First-principles data

[r²SCAN] Ag at the (11-23)[1-100] symmetric tilt grain boundary in hcp Ru, on Ru sites, solute coverage 1.21 atoms/nm²: closest Ag-Ru approach = 2.73 Å, q_Bader(Ag solute) = -0.07 e, dilation normal to the GB plane relative to the clean GB = 0.02 Å